Calculated properties

- film of AlB2-type YSi2(11-20) on AlB2(0001), fit 2: r2SCAN+rVV10 work of separation 1.98 J/m², shortest distance across 2.11 Å, contact potential -2.24 eV